Computed values

Calculations on BaInO3 [Pm-3m] with MACE-MPA-0 (machine-learned potential) yield a polycrystalline P-wave velocity of 5.049 km s⁻¹, a shear sound speed (polycrystalline) of 2.609 km s⁻¹ and an elastic-constant Debye temperature TD of 347.5 K. With r2SCAN meta-GGA, we obtain for BFO (BiFeO₃) [R-3c, #167] a mass density of 8.635 g/cm^3, a mean distance to the closest neighbouring atom of 2.078 Å, a lattice constant a of 5.604 Å, a c of 13.27 Å and a mean Bi-site bond distance (CN = 3) of 2.317 Å. When BiFeO3 (perovskite, R3c) is measured, the density is 8.331 g/cm³ (from unit-cell volume). Calculations on NiWSc [Imma, #74] with DFT (PBEsol) yield a net magnetic moment μ of 0.0 μ_B/atom. Calculations on TiHfTaSe6 [P3m1] with r2SCAN+rVV10 yield a near-Fermi-level density of states (DOS, window half-width ≈ 0.2 eV) of 0.345 states/eV per atom, a shear modulus (VRH average) of 26.68 GPa, a Young's modulus E in the Hill approximation of 64.87 GPa, a C11 of 128.2 GPa, a C12 of 28.31 GPa and a C13 of 10.51 GPa. Calculations on Ge₃Sn₂SiN₈ [Pm, #6] with PET-MAD-S 1.6 (machine-learned potential) yield an average volume per atom of 13 Å³/atom. Calculations on In₂Sc₂BN₅ [R3m, #160] with PET-OMAD-S (machine-learned potential) (remark: without LO-TO splitting) yield an ω_max(Γ) of 676 1/cm. With r2SCAN-L, we obtain for a sheet of Sn2SeTe (-1.2% biaxial strain in its plane) an IP of 4.0 eV. Calculations on Al₆WMo [C2/m, #12] with rev-vdW-DF2 yield a near-Fermi-level density of states (DOS, window half-width ≈ 0.2 eV) of 0.606 states/eV per atom, an electron spin polarization in an energy window around EF of 0.25 % and a maximum local spin moment of 0.356 μ_B. With PET-OMat-S (machine-learned potential), we obtain for TiWPb₂O₆ [C2/m, #12] a lowest optical phonon frequency at Γ (imaginary shown as negative) of -321.0 1/cm. Calculations on GaIn₅As₃Sb₃ [P3m1, #156] with r2SCAN meta-GGA yield an average volume per atom of 31 Å³/atom. Calculations on FeNi₃ [I4/mmm, #139] (on the lattice of Ni3Al) with MS1 yield a calculated band-gap energy of 0.0 eV. With DFT (PBEsol), we obtain for NiCuRh₄W₂ [P4/nmm, #129] a near-Fermi-level density of states (DOS, window half-width ≈ 0.4 eV) of 0.717 states/eV per atom. Calculations on ScGe₃BiTe₆ [R3m, #160] with v2-sregTM (remark: doubtful: the average over energy may be far from the value at the Fermi level itself, and can even change the other way) yield a near-Fermi-level density of states (DOS, window half-width ≈ 0.4 eV) of 0.334 states/eV per atom. With HSE06 hybrid DFT, we obtain for ZnSiP2 [Pna21] (-0.75% uniaxial strain along [100]) a calculated Eg (direct) of 2.171 eV, a median ħω of optical transitions of 5.533 eV, a strain energy per atom of 0.546 meV/atom and a stress along the uniaxial loading direction (positive for tension) of -1.136 GPa. As measured, unstrained ZnSiP2 (chalcopyrite, I-42d) has a smallest direct gap of 2.96 eV (298 K, at Gamma). Calculations on BiLi₉Sb₂ [Immm, #71] (-1.5% biaxial strain in the (001) plane) with DFT-LDA yield a directionally averaged hole effective mass (harmonic mean) of 0.255 m_0. Calculations on RuOsZr₈ [P-1, #2] (-0.8% uniaxial strain along [001]) with r2SCAN meta-GGA yield a near-Fermi-level density of states (DOS, window half-width ≈ 0.2 eV) of 1.014 states/eV per atom, a strain energy per atom of 0.647 meV/atom and a stress along the uniaxial loading direction (positive for tension) of -1.440 GPa. With HSE06 hybrid DFT, we obtain for MnSrF₆ [P312, #149] (on the lattice of CaMnF6) a maximum local spin moment of 2.861 μ_B. With sX-LDA, we obtain for melilite-type ZnCa₂Ge₂O₇ a calculated band-gap energy of 4.7 eV. With DFT (PBEsol), we obtain for PbMn2F6 [P-31m] a heat of formation of -2.3 eV per atom. Calculations on Ga₂ZrHf [C2, #5] with r2SCAN meta-GGA yield a heat of formation of -0.7 eV per atom. With TPSS, we obtain for Nb4HgAlC2 [P-6m2] a calculated band-gap energy of 0.0 eV. Calculations on CrRb₂Cl₂Br₂ [I4/mmm, #139] (spins ferromagnetic) with HSE06 hybrid DFT yield a maximum local spin moment of 3.702 μ_B. Calculations on CrSiSe₃ [R-3, #148] with rev-vdW-DF2 yield a maximum local spin moment of 2.957 μ_B. With DFT-LDA, we obtain for Ge2TiCl7F [Cm] (remark: doubtful) a conduction-band effective mass of 1.77 m_0. With HSE06 hybrid DFT, we obtain for Fe₆TiGe₄Si₂ [P6/mmm, #191] (+1.5% uniaxial strain along [1-100]) a net magnetic moment μ of 0.0 μ_B/atom. Calculations on Pt₅Co₂Fe [Cmmm, #65] with HSE06 hybrid DFT yield a net magnetic moment μ of 1.2 μ_B/atom. Calculations on Co5Ga4Al [P4/mmm] (-1.5% uniaxial strain along [110]) with r2SCAN meta-GGA yield a calculated band-gap energy of 0.0 eV. Calculations on TlHg₂CsTe₄ [I222, #23] with PBEsol+D3(BJ) (remark: doubtful: it relaxed to a cell whose proportions differ from the given one's by over 8%) yield a directionally averaged hole effective mass (harmonic mean) of 0.725 m_0. With r2SCAN meta-GGA, we obtain for RbVBr6 [F-43m] (+4.5% uniaxial strain along [001]) an average volume per atom of 35 Å³/atom. With DFT (PBEsol), we obtain for Hg₂CdSe₃ [F222, #22] a calculated band-gap energy of 0.0 eV. Calculations on LiCd2ScTe4 [I-42m] with DFT (PBEsol) (remark: doubtful) yield a directionally averaged hole effective mass (harmonic mean) of 0.734 m_0. Calculations on MnSTe [P-6m2] with r2SCAN+rVV10 (remark: not the ground state) yield an average volume per atom of 22 Å³/atom.